We ran r2SCAN ΔSCF on HSE06 geometries on a Ga atom (bonded to 2 N at 1.95 to 1.99 Å and 1 O at 2.22 Å; bonded to the added O; 0.6 Å into the GaN from the interface at the Ga face (0001) of GaN) at an N vacancy with added O (charge 0; spin moment 1 μB; 1.4 Å into the GaN from the interface at the Ga face (0001) of GaN) in a stack of SiO$_2$/GaN structure with polar interfaces (remark: atoms' shifts narrowly missed their lab check; one small model of the interface; the mean of any spin-split line) and found that its Ga 2p CLS vs. the same atom with the defect absent is -0.37 eV.
We ran r2SCAN ΔSCF on a Ga atom (neighbours O at 1.78, 1.82, 1.87 and 1.95 Å; nearest metal Ga at 2.75 Å; 2.37 Å from the defect) at an O vacancy (charge +2; the missing O was bonded to 1 In and 2 Ga; nearest metals Ga at 2.4 Å, In at 2.5 Å, Ga at 2.5 Å, Zn at 2.9 Å and Zn at 3.3 Å) in amorphous In-Ga-Zn oxide (In:Ga:Zn = 1:3:2) (remark: not checked against measurements; a learned potential made the glass; without the cell's charged background, about 0.2 eV higher per unit of positive charge) and found that its XPS chemical shift ΔE$_b$ of the Ga 2p level relative to its mean in the defect-free film is 0.44 eV.
We ran r2SCAN ΔSCF on a Ga atom (with a share of the trapped electrons; neighbours O at 1.88, 1.90 and 1.99 Å; nearest metal Zn at 2.34 Å; 4.6 Å from the defect) at interstitial H (charge -1; as a hydroxyl; nearest metals Zn at 2.5 Å, Zn at 2.6 Å, Zn at 3.0 Å, Ga at 3.0 Å and Zn at 3.2 Å) in amorphous gallium zinc oxide with an atomic Ga:Zn ratio of 1:1 (remark: not checked against measurements; a learned potential made the glass; metals trap two of the electrons; without the cell's charged background, about 0.2 eV higher per unit of positive charge) and found that its XPS chemical shift ΔE$_b$ of the Ga 2p level relative to its mean in the defect-free film is -0.66 eV.
When a Ga atom (with a share of the trapped electrons; neighbours O at 1.90, 1.95 and 2.04 Å; nearest metal In at 2.66 Å; 2.61 Å from the defect) at interstitial H (charge -1; as a hydroxyl; nearest metals Ga at 2.4 Å, Ga at 2.6 Å, Ga at 2.7 Å, Ga at 2.7 Å and Ga at 2.8 Å) in amorphous In-Ga oxide (In:Ga = 1:5) is calculated with LAK ΔSCF on r2SCAN geometries (remark: not checked against measurements; a learned potential made the glass; metals trap two of the electrons, and in HSE06 such forms are almost never as stable as charge +1; without the cell's charged background, about 0.2 eV higher per unit of positive charge), the XPS chemical shift ΔE$_b$ of the Ga 2p level relative to its mean in the defect-free film is -0.12 eV.